r²SCAN+rVV10 gives YAl3Se6 (P1, triclinic) a volume of 26.0 Å³/atom.

DFT-r2SCAN predicts that CuGaSi2 (Cmmm, orthorhombic) has a volume of 17.2 Å³/atom.

r²SCAN+rVV10 predicts that Bi2InTe3 (P-3m1, trigonal) has a volume of 33.3 Å³/atom.

DFT-r2SCAN predicts that Zn2Al2O5 (P-4m2, tetragonal) has a volume of 10.2 Å³/atom.

DFT-r2SCAN gives V5Ga2P (I4/mcm, tetragonal) a volume of 13.2 Å³/atom.

DFT-r2SCAN predicts that Y2Zn2TaN5 (P1, triclinic) has a volume of 13.3 Å³/atom.

r²SCAN+U predicts that Cr2NbO6 (P-421m, tetragonal) has a volume of 10.4 Å³/atom.

DFT-r2SCAN predicts that MgNiF5 (C2/c, monoclinic) has a volume of 11.3 Å³/atom.

DFT-r2SCAN gives Ba2CrMn2P2O2 (I-4m2) a volume of 18.3 Å³/atom.

DFT-r2SCAN predicts that Hf2Ni3Cu4Cd2Zn (P63mc, hexagonal) has a volume of 13.9 Å³/atom.

DFT-r2SCAN predicts that NiZrN2 (Cmcm) has a volume of 10.9 Å³/atom.

DFT-r2SCAN gives TaNb8Ge (R-3m) a volume of 17.7 Å³/atom.